Calculated properties

Compound  Symmetry  Functional  Result
Y6GeAs3S2  C2/m  r2SCAN  imaginary part of the interband dielectric function at 0.5 eV 7.8; imaginary part of the interband dielectric function at 0.75 eV 4.2; imaginary part of the interband dielectric function at 1 eV 4.8; imaginary part of the interband dielectric function at 1.25 eV 6.7; imaginary part of the interband dielectric function at 1.5 eV 7.4; imaginary part of the interband dielectric function at 2 eV 6.7
Fr3KPo2  P-4m2  HSE06  theoretical electronic band gap 1.6 eV
Ba2V5O8(PO4)4  Cm  r²SCAN+U shifted to the HSE06 gap  theoretical offset of the absorption onset above the band gap 0.17 eV; direct-transition absorption onset at α = 10 × 10⁴ cm⁻¹ 1.71 eV; α_direct at λ = 589 nm 0.00 per μm; theoretical maximum power conversion efficiency of a 0.5 μm thick solar cell from direct absorption 11.1 %
intermetallic UCo2  Fd-3m  r2SCAN  U spin moment magnitude (with SOC) 1.18 μ_B; Co spin moment magnitude (with SOC) 0.35 μ_B; total m_s (with SOC) 0.75 μB per formula unit
intermetallic HfTiMo14  Cmmm  r2SCAN  imaginary part of the interband dielectric function at 0.5 eV 65; imaginary part of the interband dielectric function at 0.75 eV 43; imaginary part of the interband dielectric function at 1 eV 42; imaginary part of the interband dielectric function at 1.25 eV 40; imaginary part of the interband dielectric function at 1.5 eV 34; imaginary part of the interband dielectric function at 2 eV 29
Ag2InGeS4  I-4  r2SCAN  silver 4d density of states at the Fermi energy per eV per silver atom 0.068; indium 5s density of states at the Fermi energy per eV per indium atom 0.090; indium 5p density of states at the Fermi energy per eV per indium atom 0.13; germanium 4s density of states at the Fermi energy per eV per germanium atom 0.82; germanium 4p density of states at the Fermi energy per eV per germanium atom 0.031; sulfur 3p density of states at the Fermi energy per eV per sulfur atom 0.44
AmMo2O7F  P2/c  r2SCAN  formation energy per atom -2.5 eV per atom
Ag5Te2Se2  C2/m  r²SCAN+rVV10  4d-projected electron count per Ag site in the occupied bands 9.8; centroid of the occupied Ag 4d PDOS (E_F = 0) -4.30 eV; 5s-projected electron count per Te site in the occupied bands 1.9; centroid of the occupied Te 5s PDOS (E_F = 0) -11.72 eV; 5p-projected electron count per Te site in the occupied bands 4.3; centroid of the occupied Te 5p PDOS (E_F = 0) -3.35 eV